With PBEsol+D3(BJ), we obtain for Sn substituting for Ga (site 1 of 4) in Ga4Al2P5As (space group Cm) (12.5% Sn) a calculated widest gap near the Fermi level of 0.884 eV and a calculated gap between filled and empty levels of 0.000 eV.